DFT results

formula & theory & remark & result \\
\hline
cubic TaN(100) on WN(10-10) & r²SCAN+rVV10 & - & ideal work of separation (W$_{sep}$) 3.00 J/m²; d$_{min}$ (film–substrate) 2.05 angstrom; CPD -2.24 eV \\
NdHg(100) on CdSiAs$_2$(101) & r²SCAN+rVV10 & this method failed a lab check: work of separation & ideal work of separation (W$_{sep}$) 2.30 J/m² \\
Fm-3m MgS(100) on Ibam Ba2ZnBi2(010) & r²SCAN+rVV10 & - & ideal work of separation (W$_{sep}$) 0.464 J/m²; d$_{min}$ (film–substrate) 3.09 angstrom; interface dipole Δ 0.659 eV \\
Im-3m Fe(100) on I4/mmm NbPd3(001) & r²SCAN+rVV10 & - & ideal work of separation (W$_{sep}$) 5.18 J/m²; d$_{min}$ (film–substrate) 2.63 angstrom; CPD -0.816 eV \\
Si(100) on SrTiO$_3$(100) & r²SCAN+rVV10 & - & ideal work of separation (W$_{sep}$) 2.19 J/m²; d$_{min}$ (film–substrate) 1.77 angstrom; interface dipole Δ 1.00 eV \\
ZrOS(110) on ScAuSn(110) & r²SCAN+rVV10 & - & ideal work of separation (W$_{sep}$) 1.33 J/m²; d$_{min}$ (film–substrate) 2.07 angstrom; interface dipole Δ 0.0582 eV \\
FeSe$_2$(101) on As$_2$Se$_3$(010) & r²SCAN+rVV10 & - & ideal work of separation (W$_{sep}$) 0.379 J/m²; d$_{min}$ (film–substrate) 2.77 angstrom; interface dipole Δ 0.134 eV \\
I41/amd Sn(110) on P4/mbm Hf3Si2(110), fit 3 & r²SCAN+rVV10 & - & ideal work of separation (W$_{sep}$) 2.98 J/m²; d$_{min}$ (film–substrate) 2.78 angstrom; CPD 0.372 eV \\